rev-vdW-DF2//r2SCAN+rVV10 run on wurtzite-structure (B4) CoO(0001) with 5.7 bridging OH per nm², standing in for the native oxide of cobalt, inhibitor layer of bis(dimethylamino)dimethylsilane (bound by SiMe2(NMe2)2 + H* → SiC4H12N* + C2H7N), cell footprint 1.40 nm² (remark: r2SCAN+rVV10 missed its lab check on layers' densities and losses; this form may be reached only by further steps; this method nearly closes the oxide's gap) finished: mean reaction energy of the molecules added between 0 and 0.7 per nm² = -1.02 eV
RPBE//r2SCAN+rVV10 run on clean c-TaN(100), distorted, inhibitor layer of acetic acid (bound by AcOH → C2H3O2* + ½ H2), cell footprint 1.54 nm² (remark: r2SCAN+rVV10 missed its lab check on layers' densities and losses; its electronic state is in doubt; r2SCAN+rVV10's magnetism here may be an artefact) finished: mean reaction energy of the molecules added between 0 and 0.6 per nm² = -2.18 eV
RPBE//r2SCAN+rVV10 run on clean Ru(10-10), inhibitor layer of aniline (bound by aniline → C6H6N* + ½ H2), cell footprint 0.92 nm² (remark: r2SCAN+rVV10 missed its lab check on layers' densities and losses; its electronic state is in doubt; this form may be reached only by further steps) finished: mean reaction energy of the molecules added between 0 and 1.1 per nm² = -0.94 eV
r2SCAN+rVV10 run on a-HfO2 (6.7 OH/nm²), inhibitor layer of p-toluidine (bound by toluidine + OH* → C7H8N* + H2O), cell footprint 1.19 nm² (remark: this method missed its lab check on layers' densities and losses; one patch of a glass that a learned potential made) finished: mean reaction energy of the molecules added between 0 and 0.8 per nm² = 0.21 eV
r2SCAN+rVV10 run on clean Pt(111), inhibitor layer of butylphosphonic acid (bound by BuPO3H2 → PC4H10O3* + ½ H2), cell footprint 1.67 nm² (remark: this method missed its lab check on layers' densities and losses; this form may be reached only by further steps) finished: mean reaction energy of the molecules added between 0 and 0.6 per nm² = -1.19 eV
r2SCAN+rVV10 run on (2×1) oxygen-covered W(110) surface (½ ML in threefold sites), inhibitor layer of butanethiol (bound by BuSH → C4H9S* + ½ H2), cell footprint 1.70 nm² (remark: this method missed its lab check on layers' densities and losses) finished: mean reaction energy of the molecules added between 0 and 0.6 per nm² = -2.25 eV
rev-vdW-DF2//r2SCAN+rVV10 run on TiN(100) (clean surface), inhibitor layer of (dimethylamino)dimethyl(3,3,3-trifluoropropyl)silane (bound by SiMe2(C2H4CF3)(NMe2) → SiC7H15NF3* + ½ H2), cell footprint 1.78 nm² (remark: r2SCAN+rVV10 missed its lab check on layers' densities and losses; this layer may not form) finished: mean reaction energy of the molecules added between 0 and 0.6 per nm² = -0.78 eV
RPBE//r2SCAN+rVV10 run on clean Rh(111), inhibitor layer of butanethiol (bound by BuSH → C4H9S* + ½ H2), cell footprint 0.99 nm² (remark: r2SCAN+rVV10 missed its lab check on layers' densities and losses; its electronic state is in doubt) finished: mean reaction energy of the molecules added between 0 and 1 per nm² = -1.01 eV
HSE06-D3(BJ)//r2SCAN+rVV10 run on methylated amorphous SiO2 with 2.8 Si-CH3/nm² and 1.4 OH/nm² (model of SiOCH), inhibitor layer of phenylphosphonic acid (bound by PhPO3H2 + OH* → PC6H6O3* + H2O), cell footprint 1.45 nm² (remark: r2SCAN+rVV10 missed its lab check on layers' densities and losses; another form might fill its gaps; one patch of a glass that a learned potential made; the slab may have a lower form) finished: mean reaction energy of the molecules added between 0 and 0.7 per nm² = -0.62 eV
RPBE//r2SCAN+rVV10 run on bare WC(0001), ending in W, inhibitor layer of (dimethylamino)trimethylsilane (bound by SiMe3(NMe2) → SiC4H12N* + CH3*), 0.88 nm² cell (remark: r2SCAN+rVV10 missed its lab check on layers' densities and losses; another form of the layer is likelier; sensitive to the site; this form may be reached only by further steps) finished: mean reaction energy of the molecules added between 0 and 1.1 per nm² = -1.02 eV
optB88-vdW//r2SCAN+rVV10 run on clean Mo(110), inhibitor layer of (dimethylamino)dimethyl(3,3,3-trifluoropropyl)silane (bound by SiMe2(C2H4CF3)(NMe2) → SiC7H15NF3* + ½ H2), cell footprint 1.54 nm² (remark: r2SCAN+rVV10 missed its lab check on layers' densities and losses) finished: mean reaction energy of the molecules added between 0 and 0.7 per nm² = -1.52 eV